Computed values

r2SCAN meta-GGA gives monoclinic SrMo2O4(AsO4)2 (P2_1/c) a net spin moment of 0.00 μ_B/atom. r2SCAN meta-GGA gives orthorhombic dicobalt phosphide (Pnma) a net spin moment of 0.00 μ_B/atom. r²SCAN+rVV10 gives tetragonal Mg5Al2Te4Se4 (I-4m2) a net spin moment of 0.00 μ_B/atom. r²SCAN+rVV10 predicts that ScIrAl2 (Fm-3m) has a net spin moment of 0.00 μ_B/atom. r²SCAN+U gives IrVO4 (P21) a net spin moment of 0.00 μ_B/atom. r²SCAN+rVV10 predicts that Cs2InRhTe2Se2 (P-3m1) has a net spin moment of 0.00 μ_B/atom. r2SCAN meta-GGA predicts that hexagonal CsTa6Si6N15 (P-62m) (remark: the magnetic order is undecided) has a net spin moment of 0.04 μ_B/atom. r2SCAN meta-GGA gives tetragonal Ni4H3 (I4/mmm) (remark: the magnetic order is undecided) a net spin moment of 0.00 μ_B/atom. r²SCAN+U gives tetragonal Ca4VO5 (I4/m) a net spin moment of 0.00 μ_B/atom. DFT (PBEsol) predicts that monoclinic SrMgCdP2 (P2_1/c) has a net spin moment of 0.00 μ_B/atom. r2SCAN meta-GGA predicts that cubic MgPt7 (Fm-3m) has a net spin moment of 0.00 μ_B/atom. r²SCAN+rVV10 predicts that Ca4Mg2Sb2S3 (P-3m1) has a net spin moment of 0.00 μ_B/atom. r²SCAN+rVV10 predicts that rhombohedral Rb6Na4Cu2BiSb3 (R-3m) has a net spin moment of 0.00 μ_B/atom. r²SCAN+rVV10 gives Nb(S2)(P2S6) (Cmce) a net spin moment of 0.00 μ_B/atom. r²SCAN+rVV10 predicts that BTe (P63/mmc) has a net spin moment of 0.00 μ_B/atom. r2SCAN meta-GGA gives tetragonal CuTl2Pb2 (P4bm) a net spin moment of 0.00 μ_B/atom. r²SCAN+rVV10 predicts that MgAl2Te4 (I-4) has a net spin moment of 0.00 μ_B/atom. r2SCAN meta-GGA predicts that hexagonal Ba3ZnRu2O9 (P6_3/mmc) has a net spin moment of 0.00 μ_B/atom. r²SCAN+rVV10 predicts that monoclinic NaSnSi3P4 (C2/m) has a net spin moment of 0.00 μ_B/atom. DFT (PBEsol) gives tetragonal SrCa3Y2Hf8Zn3Te6 (I4/mmm) a net spin moment of 0.00 μ_B/atom. r²SCAN+rVV10 gives orthorhombic As2S7 (Imm2) a net spin moment of 0.00 μ_B/atom. r2SCAN meta-GGA predicts that NbCoSi (F-43m) has a net spin moment of 0.00 μ_B/atom. DFT (PBEsol) predicts that LiRuAl2 (Fm-3m) has a net spin moment of 0.00 μ_B/atom. r²SCAN+rVV10 gives monoclinic Tl3CaHgTa3O14 (C2/c) a net spin moment of 0.00 μ_B/atom. r2SCAN meta-GGA gives tetragonal RbSc3Ru2Sn (I4/mmm) a net spin moment of 0.00 μ_B/atom. r²SCAN+rVV10 gives InAl2Sb3 (P3m1) a net spin moment of 0.00 μ_B/atom. r2SCAN meta-GGA predicts that willemite-II Si3N4 (I-43d) has a net spin moment of 0.00 μ_B/atom. r²SCAN+rVV10 gives tetragonal Ca3LaCu3O6Cl2 (I4mm) a net spin moment of 0.00 μ_B/atom. r²SCAN+rVV10 gives rhombohedral HfSi2N4 (R-3m) a net spin moment of 0.00 μ_B/atom. r²SCAN+U+rVV10 gives monoclinic copper metasilicate (P2/m) a net spin moment of 0.00 μ_B/atom. r²SCAN+rVV10 gives PbGa7O9F7 (P2) a net spin moment of 0.00 μ_B/atom. r²SCAN+rVV10 gives Rb4Y2ZnHfO8 (Cmce) a net spin moment of 0.00 μ_B/atom.